{"compound": "CaIn4I6", "space_group": "P4/mnc", "method": "HSEsol", "calculated band gap [eV]": 1.8}
{"compound": "Mg2Cr5C3", "space_group": "P21/m", "method": "r²SCAN", "theoretical density [g/cm³]": 4.94, "ΔE vs. competing phases [meV per atom]": 61, "E_coh [eV/atom]": 4.31, "total DOS at the Fermi energy [per eV per atom]": 0.45}
{"compound": "Sr4ZnO5", "space_group": "Cmcm", "method": "r²SCAN", "calculated band gap [eV]": 2.9}
{"compound": "indium manganite", "space_group": "Cc", "method": "r²SCAN", "mean atomic volume [Å3/atom]": 11}
{"compound": "FePd5Si3", "space_group": "Amm2", "system": "double counting: fixed, bands: pbesol, kelvin: 600", "method": "PBEsol+DMFT at 600 K with a fixed double counting", "share of the density of states projected onto magnetic ions at the poorer gap edge in dynamical mean-field theory (0 if there is no gap or a wide band sets it) [%]": 0.00}
{"compound": "TaNb4Fe4P4", "space_group": "I4/m", "system": "double counting: fixed, bands: pbesol, kelvin: 600", "method": "PBEsol+DMFT at 600 K with a fixed double counting, paramagnetic", "energy gap from paramagnetic DMFT [eV]": 0.0, "ratio of the DMFT effective mass to the band mass": 1.65, "DMFT Sommerfeld coefficient per mole of formula units [mJ/(mol K²)]": 55.0, "largest long-lived local moment along one axis in paramagnetic DMFT [Bohr magnetons]": 0.66, "largest instantaneous local magnetic moment along one axis from DMFT [Bohr magnetons]": 1.87}
{"compound": "Cs(N2O3)(NO3)", "space_group": "P1", "method": "r²SCAN", "ΔE_f [eV/atom]": -0.5}
{"compound": "ordered FrNdMg0.5Cd0.5Po3", "space_group": "P3m1", "system": "(11-20) surface plane", "method": "r²SCAN+rVV10", "surface formation energy [J/m²]": 0.4}
{"compound": "ordered Cr2Se0.5S2.5", "space_group": "C2", "method": "HSE06", "calculated band gap [eV]": 1.2}
{"compound": "NdW2O7", "space_group": "Cmcm", "system": "(100) surface plane", "method": "r²SCAN", "surface formation energy [J/m²]": 0.1}
{"compound": "TiTaCr", "space_group": "Cmcm", "method": "r²SCAN", "theoretical density [g/cm³]": 9.88, "ΔE vs. competing phases [meV per atom]": 67, "E_coh [eV/atom]": 5.31, "total DOS at the Fermi energy [per eV per atom]": 0.72}
{"compound": "ThScZrP2ON", "space_group": "R3m", "method": "r²SCAN", "mean atomic volume [Å3/atom]": 17}
{"compound": "BaFe2S4", "space_group": "P4/nbm", "method": "r²SCAN", "remark": "the magnetic order is undecided", "total magnetic moment per atom [μ_B/atom]": 0.0}
{"compound": "SbO2F", "space_group": "C2/c", "method": "HSE06", "calculated smallest valence-to-conduction band separation at the same k-point [eV]": 3.42}
{"compound": "Ni2AlZr2N5", "space_group": "R3m", "method": "r²SCAN", "mean atomic volume [Å3/atom]": 12}
{"compound": "Ga2Ge3N4", "space_group": "P1", "method": "r²SCAN", "ΔE_f [eV/atom]": 0.0}